Simulation summary

SevenNet-0 (machine-learned potential) predicts that rhombohedral CdMg₃S₂Te₂ (R3m, no. 160) has a bulk modulus K of 40 GPa.

GGA-PBEsol predicts that Sc3Al (Pm-3m) (on the lattice of Sc3Sn) has a bulk modulus K of 57 GPa.

GGA-PBEsol gives rhombohedral SrSnS₂ (R3̄m, no. 166) a bulk modulus K of 57 GPa.

SevenNet-0 (machine-learned potential) gives trigonal NbMn₈Fe₃ (P3m1, no. 156) a bulk modulus K of 112 GPa.

SevenNet-0 (machine-learned potential) predicts that tetragonal SrAu₃Sn (P4/nmm, no. 129) has a bulk modulus K of 61 GPa.

PET-OMat-S (machine-learned potential) gives MgZn3Se2Te2 (P3m1) a bulk modulus K of 44 GPa.

MACE-MPA-0 (machine-learned potential) predicts that tetragonal YFeIrSi₂ (I4̄m2, no. 119) has a bulk modulus K of 157 GPa.

MACE-MPA-0+D3(BJ) (machine-learned potential) gives rhombohedral ZnIn₂GeO₆ (R3, no. 146) a bulk modulus K of 141 GPa.

SevenNet-l3i5 (machine-learned potential) predicts that Rh21PdPt2 (Immm) has a bulk modulus K of 258 GPa.

r2SCAN meta-GGA gives ZrHg2Sb (I-4m2) a bulk modulus K of 91 GPa.

GGA-PBEsol predicts that tetragonal CaRu₂BSi₂ (P4/mmm, no. 123) has a bulk modulus K of 164 GPa.

r2SCAN meta-GGA gives AgHg2GaTe4 (I-4) a bulk modulus K of 43 GPa.